Task: estimate the r2SCAN+rVV10 result for monoclinic C₆H₃ClN₂O₅ (P2₁, #4).
Answer: field gradient Vzz (Cl) 36.9 ×10²¹ V/m², field gradient's asymmetry (Cl) 0.12, quadrupole coupling size (Cl) 72.8 MHz and highest NQR line (Cl) 36.5 MHz

Task: estimate the r2SCAN+rVV10 result for monoclinic Br₆K₂NaRh (P2₁/c, #14).
Answer: field gradient Vzz (K) -0.70 ×10²¹ V/m², field gradient's asymmetry (K) 0.33, quadrupole coupling size (K) 1.02 MHz, highest NQR line (K) 0.521 MHz, field gradient Vzz (Na) -0.086 ×10²¹ V/m² and field gradient's asymmetry (Na) 0.71

Q: What does r²SCAN give for rhombohedral CoGaRu₂Sc₄ (R3̄m, #166)?
A: The field gradient Vzz (Co) is 0.87 ×10²¹ V/m², the field gradient's asymmetry (Co) is 0.06, the quadrupole coupling size (Co) is 8.82 MHz, the highest NQR line (Co) is 1.89 MHz, the field gradient Vzz (Ru) is -0.99 ×10²¹ V/m² and the field gradient's asymmetry (Ru) is 0.36.

Task: estimate the r²SCAN result for Mg2Pd8Ag (C2/m).
Answer: field gradient Vzz (Mg) -0.32 ×10²¹ V/m², field gradient's asymmetry (Mg) 0.90, quadrupole coupling size (Mg) 1.52 MHz, highest NQR line (Mg) 0.409 MHz, field gradient Vzz (Ag) -0.59 ×10²¹ V/m² and field gradient's asymmetry (Ag) 0.49

Q: What does r2SCAN+rVV10 give for monoclinic KTe₆Th₂Tl₃ (C2/m, #12)?
A: The field gradient Vzz (K) is 1.37 ×10²¹ V/m², the field gradient's asymmetry (K) is 0.53, the quadrupole coupling size (K) is 2.00 MHz, the highest NQR line (K) is 1.05 MHz, the field gradient Vzz (Th) is -11.0 ×10²¹ V/m² and the field gradient's asymmetry (Th) is 0.60.

Task: estimate the r²SCAN result for tetragonal InMg₂SiSr (I4mm, #107).
Answer: field gradient Vzz (Sr) 1.94 ×10²¹ V/m², field gradient's asymmetry (Sr) 0.00, quadrupole coupling size (Sr) 14.3 MHz, highest NQR line (Sr) 2.38 MHz, field gradient Vzz (Mg) -0.66 ×10²¹ V/m² and field gradient's asymmetry (Mg) 0.99

Task: estimate the r²SCAN result for rhombohedral BaCa₆Mg (R3̄m, #166).
Answer: field gradient Vzz (Ba) 0.11 ×10²¹ V/m², field gradient's asymmetry (Ba) 0.00, quadrupole coupling size (Ba) 0.638 MHz, highest NQR line (Ba) 0.319 MHz, field gradient Vzz (Mg) 0.69 ×10²¹ V/m² and field gradient's asymmetry (Mg) 0.00

Q: What does r²SCAN give for hexagonal GaHfPd (P6̄2c, #190)?
A: The field gradient Vzz (Hf) is 11.2 ×10²¹ V/m², the field gradient's asymmetry (Hf) is 0.82, the quadrupole coupling size (Hf) is 912 MHz, the highest NQR line (Hf) is 181 MHz, the field gradient Vzz (Ga) is -3.71 ×10²¹ V/m² and the field gradient's asymmetry (Ga) is 0.94.